{"compound": "triclinic KPH", "space_group": "P1, #1", "system": "uniaxial strain ∥ [100]: -1.5%", "method": "CAM-B3LYP", "calculated lowest direct bandgap [eV]": 5.524}
{"compound": "rhombohedral PbCdSTe", "space_group": "R3m, #160", "method": "HSE", "calculated lowest direct bandgap [eV]": 1.136}